Calculated properties

wurtzite AlN with In on 16.7% of the cation sites, (0001) film at -1% biaxial strain, one quasi-random Al40In8N48 cell by HSE06 on r2SCAN+rVV10 geometries (remark: this method missed its lab check) -> theoretical band gap (counting any defect levels) 4.26 eV